compound; space group; functional; mean distance from the Sn site to its 2 nearest neighbours [Å]
SnSi3C4; Cm; r2SCAN meta-GGA; 2.308